orthorhombic ZrBe (Cmcm); DFT (r2SCAN); interband contribution to ε2 at 3 eV 10; interband contribution to ε2 at 5 eV 8.6
Fe2RuZnN (P4/mmm); DFT (r2SCAN); interband contribution to ε2 at 3 eV 13; interband contribution to ε2 at 5 eV 8.2